Simulation summary

Crystal	Symmetry	Functional	Magnetic moment [μB per atom]
Sr2Ti6O13	C2/m, No. 12	r²SCAN+U	0.0